| crystal | space group | theory | E_f [eV/atom] |
|---|---|---|---|
| ordered Mg0.25Hg0.75Te | No. 215 | r2SCAN+rVV10 | -0.36 |